According to PBEsol ΔSCF on r2SCAN+rVV10 geometries, a Hf atom (in Cl3Hf; bonded to 3 Cl, and to N and 2 O of the surface) of the adsorbed product of the step N-H* + HfCl4 → N-HfCl3* + HCl on aminated (001) surface of monoclinic HfO₂ with 3.8 bridging NH₂ and 3.8 bridging OH groups per nm² (areal coverage of 0.95 per square nanometer) (remark: its lab check passed, but had no case like this; the surface is metastable, as it has a lower form; its calibration, in a metal, may not carry over; the product may have lower forms; less sure for a transition metal in a compound) has a Hf 4f7/2 core ionization energy (relative to the vacuum level of the surface with no adsorbate, calibrated using one experimental peak) of 20.56 eV.

At the LAK on r2SCAN geometries level, a Ga atom (bonded to 4 O; 2.91 Å from the defect) at interstitial H (charge -1; as H on metal; nearest metals Zn at 1.7 Å, In at 1.8 Å, Ga at 2.9 Å, Zn at 3.0 Å and In at 3.2 Å) in amorphous InGaZnO₄ (a-InGaZnO₄) (remark: such values missed their lab check; a learned potential made the glass; usually not the lowest form at this charge; includes a lasting rearrangement of the glass; the sign means little, as η is near 1) shows a ⁷¹Ga NMR quadrupolar coupling parameter C_Q of -7.3 MHz.

At the DFT-PBEsol level, the band of the antisymmetric C-H stretch of CH3 bonded to N (the higher in wavenumber of 2 such; 2 modes per cell) at the reacting site after the step O-H* + SiMe2(NMe2)2 → O-SiMe2(NMe2)* + HNMe2 on α-cristobalite SiO₂(101) with a single-silanol density of 4.9 nm⁻² (computational cell 1.6 nm² in area) (remark: such values missed their lab check in r2SCAN+rVV10; the product may have lower forms) shows an intensity-weighted mean harmonic frequency of 3034 cm⁻¹.

At the r2SCAN-D4//ωB97X-D3(BJ) level, the gas-phase dissociation GaMe2 → GaMe + CH3 (remark: not checked against measurements) shows a bond dissociation energy (BDE) at 0 K of 1.42 eV.